Computed values

* NaZr2(PO4)3 [R-3c], electrons: r2SCAN with spin–orbit coupling (remark: The electrons are so heavy that they may hop rather than move in bands, which the calculation assumes) Seebeck coefficient at 600 K (doping 1e+18 per cm³) -771 μV/K, Seebeck coefficient at 600 K (doping 1e+19 per cm³) -573 μV/K, Seebeck coefficient at 600 K (doping 1e+20 per cm³) -374 μV/K, Seebeck coefficient at 600 K (doping 1e+21 per cm³) -176 μV/K
* GaAlO3 [Pna21]: DFT-HSE06 electronic permittivity 3.34, refractive index 1.83, birefringence 0.009, reflectance below the gap 0.086, electronic polarisability 5.03 Å³ per formula unit
* RuBi4Br2 [C2/m, no. 12]: r2SCAN and r2SCAN+rVV10 electronic permittivity 10.3, ionic permittivity 7.17, refractive index 3.21, birefringence 0.353, reflectance below the gap 0.276, electronic polarisability 39.7 Å³ per formula unit
* double perovskite Sr2TbRuO6: r2SCAN and HSE06 electronic permittivity 4.82, ionic permittivity 17.2, refractive index 2.19, birefringence 0.017, reflectance below the gap 0.140, electronic polarisability 18.4 Å³ per formula unit
* L12 Ni3Pt [Pm-3m, no. 221]: DFT-PBEsol current weighted mean free path at 300 K 34 nm, currents spin polarisation towards the majority 67 %
* SrCaZnSbAs [Cmc2_1, no. 36], for T = 600 K: r2SCAN+rVV10 cubic forces at classical thermal displacements percent of harmonic 27, four phonon percent of heat carrying phonons scattering 12, tunnelling percent of conductivity 18
* Mg4Se3S [R3m, no. 160], for T = 300 K: r2SCAN+rVV10 frequency below which heat is carried (50%) 57 cm-1, frequency below which heat is carried (90%) 113 cm-1
* luzonite-type InGa3As4: DFT-HSE06 electronic permittivity 11.1, refractive index 3.33, birefringence 0.000, reflectance below the gap 0.290, electronic polarisability 35.1 Å³ per formula unit